HISS gives Li3NpS4 in C2/c a maximum spin magnetic moment on a single atom of 2.511 Bohr magnetons.

DFT-PBEsol predicts that AlYZn2 in Fm-3m (remark: without LO-TO splitting) has an ω_max(Γ) of 205 cm^-1.

DFT-r2SCAN predicts that ordered Ge0.5Sn0.25Si0.25O2 in Pmmm (+2% uniaxial strain along [001], other dimensions held) has a me* of 0.27 mₑ.

DFT-r2SCAN gives Lu2Pt in Pnma a ΔHf of -1.07 eV/atom.

rMS-RPBEl gives YFeB in P4/nmm (at 8 GPa) (remark: doubtful: it relaxed to a cell whose proportions differ from the given one's by over 8%) a magnetic moment per atom of 0.52 Bohr magnetons per atom.

DFT-PBEsol gives ordered Ta0.5Nb0.5Mo in Pmmm (-3% biaxial strain in the (010) plane, other dimensions held) a mean density of states in a window of roughly ±0.2 eV centred on EF of 0.588 states/eV per atom, a mean Fermi speed of 7.624 10⁵ m/s, a strain-induced change in total energy of 51.26 meV per atom and an avg. in-plane stress (+ = tension) of -18.21 GPa.

DFT-PBEsol gives Zr3PO in R-3 a mean density of states in a window of roughly ±0.2 eV centred on EF of 0.428 states/eV per atom.

DFT-PBEsol predicts that AgCuIn2S4 in Ama2 has a ΔHf of -0.44 eV/atom.